{"compound": "barium yttrium sulfide (Ba₂YS₃)", "space_group": "#12", "method": "HSE", "N(E) within ~0.4 eV of E_F [states/eV per atom]": 0.283}
{"compound": "AlBN2", "space_group": "P-4m2", "system": "neutral Al vacancy, 32-atom cell", "method": "WC", "calculated energy of the lowest unoccupied state relative to the highest occupied state [eV]": 0.000}
{"compound": "intermetallic Pd₂Pt₇AuAg", "space_group": "#8", "method": "PET-OMat-S (machine-learned potential)", "volume [Å³ per atom]": 16}
{"compound": "intermetallic Ta₂V₃Ni", "space_group": "#166", "system": "molybdenum incorporated on the tantalum sublattice, substitution level 1/8", "method": "GGA-PBEsol", "cell length a [Å]": 4.848, "c [Å]": 12.37, "average nearest-neighbor distance at the 16-coordinate dopant site [Å]": 2.903, "relative change in volume per atom [%]": -0.718}
{"compound": "Pt6Cu2Zn", "space_group": "Fmmm", "method": "v2-sregTM", "N(E) within ~0.4 eV of E_F [states/eV per atom]": 0.868}
{"compound": "CaIn2TiO6", "space_group": "R3", "method": "HSE", "calculated largest E_g near the Fermi energy [eV]": 4.305, "calculated energy of the lowest unoccupied state relative to the highest occupied state [eV]": 4.305}
{"compound": "intermetallic BaAgBi", "space_group": "#194", "system": "antimony incorporated on the bismuth sublattice, substitution level 1/8", "method": "r²SCAN", "cell length a [Å]": 4.967, "c [Å]": 9.337, "average nearest-neighbor distance at the 3-coordinate dopant site [Å]": 2.798, "relative change in volume per atom [%]": -0.610}
{"compound": "rubidium potassium selenide (RbKSe₅)", "space_group": "#8", "system": "(010) facet, 12.6 Å thick film", "method": "r²SCAN", "electron affinity (EA) [eV]": 3.4}
{"compound": "radium strontium fluoride (RaSr₂F₆)", "space_group": "#139", "method": "GGA-PBEsol", "volume [Å³ per atom]": 18}
{"compound": "intermetallic BaAl₂Sn₂", "space_group": "#129", "method": "PET-OMAD-S (machine-learned potential)", "formation energy from the elements [eV atom⁻¹]": -0.3}
{"compound": "Sc₄GaC₂Bi(112̄0) slab", "space_group": "#187", "system": "5.0 Å thick film", "method": "HSE", "workfunction [eV]": 3.4}
{"compound": "NaGaBr4", "space_group": "Pnma", "system": "neutral Na vacancy, 24-atom cell", "method": "TM", "net spin magnetization integrated over the cell [μ_B]": 1.002, "largest local spin magnetic moment μ_spin [μ_B]": 0.124}
{"compound": "Lu2S2Te", "space_group": "Immm", "system": "(010) surface, 13.1 Å film", "method": "PET-OMat-S (machine-learned potential)", "surface formation energy [J/m2]": 0.4}
{"compound": "rock-salt SnTe", "space_group": "Fm-3m", "method": "MVS", "calculated largest E_g near the Fermi energy [eV]": 0.341, "calculated energy of the lowest unoccupied state relative to the highest occupied state [eV]": 0.341, "expt.": "band gap 0.3 eV (rock-salt, 0 K, direct)"}
{"compound": "tin platinum sulfide (Sn₃PtS₈)", "space_group": "#166", "system": "neutral tin on the sulfur site (next to 1 Pt and 2 Sn), 24-atom host supercell", "method": "LDA", "calculated energy of the lowest unoccupied state relative to the highest occupied state [eV]": 0.091}
{"compound": "Zn₄BeSe₃Te₂(100) slab", "space_group": "#44", "system": "4.0 Å thick film", "method": "GGA-PBEsol", "ionization potential [eV]": 5.3}
{"compound": "Mo5Cr3N8", "space_group": "Pmm2", "system": "neutral B interstitial, 32-atom cell", "method": "PBEsol+DMFT", "maximum long-time d-shell magnetic moment in the paramagnetic phase [μ_B]": 0.900, "maximum equal-time d-shell moment [μ_B]": 2.115}
{"compound": "intermetallic Pt₂AuCu(112̄0) slab", "space_group": "#194", "system": "4.1 Å thick film", "method": "EAM (force field)", "surface formation energy [J/m2]": 2.1}
{"compound": "W2SeTe3", "space_group": "P-3m1", "system": "P substituting for Se, 1 in 8", "method": "HSE", "remark": "doubtful: it includes the strain energy of another functional's geometry", "substitution energy [eV]": 1.2}
{"compound": "YCoAl5", "space_group": "P4/mmm", "system": "Cd substituting for Al (12-fold site), 1 in 20", "method": "GGA-PBEsol", "remark": "doubtful: the k-mesh, or the interpolation on it, may be too coarse", "N(E) within ~0.4 eV of E_F [states/eV per atom]": 0.300}
{"compound": "LaAg3In2", "space_group": "P63/mmc", "system": "(10-10) surface, 4.1 Å film", "method": "r²SCAN", "workfunction [eV]": 3.8}
{"compound": "intermetallic Ti₂MnPd₉", "space_group": "#123", "system": "rhenium incorporated on the manganese sublattice, substitution level 1/4", "method": "r2SCAN+rVV10", "N(E) within ~0.4 eV of E_F [states/eV per atom]": 0.377, "spin polarization near the Fermi level [%]": 12.52, "net spin magnetization integrated over the cell [μ_B]": 14.38, "largest local spin magnetic moment μ_spin [μ_B]": 4.375}
{"compound": "magnesium zinc oxide (MgZn₅O₆)", "space_group": "#115", "system": "neutral magnesium monovacancy, 48-atom cell, μ_i = μ_i(pure element)", "method": "vdW-DF2", "remark": "doubtful: it includes the strain energy of another functional's geometry", "formation energy E_f [eV]": 8.4}
{"compound": "Sc₄GeS₃", "system": "(100)-oriented film, thickness ≈ 8 Å, Y substituted for the outermost Sc", "method": "HSE12", "remark": "doubtful: this k-mesh is coarse for a metal", "workfunction [eV]": 2.8}